We ran DFT (r2SCAN) on KMoF4 (space group P21/c) and found that its ΔEf is -2.80 eV per atom. When CsGaP2 (space group P21) is calculated with DFT (r2SCAN), the ΔEf is -0.56 eV per atom. When YCuTe2 (space group P3m1) is calculated with hybrid DFT (HSE06), the ΔEf is -1.12 eV per atom. When Ba8Bi7NiO24 (space group R-3) is calculated with DFT (r2SCAN), the ΔEf is -1.97 eV per atom. When K2CdSn (space group Cmcm) is calculated with DFT (r2SCAN), the ΔEf is -0.29 eV per atom. We ran DFT (r2SCAN) on gamma-calcium orthogermanate and found that its ΔEf is -2.80 eV per atom. We ran HSE06+D3 on YInTeSe (space group R3m) and found that its ΔEf is -1.30 eV per atom. When K2MgHgCdTe4 (space group I222) is calculated with r2SCAN+rVV10, the ΔEf is -0.82 eV per atom.